the Σ43 (335)[1-10] symmetric tilt grain boundary in bcc W was studied in r²SCAN, where its minimum W-W distance equals 2.48 Å.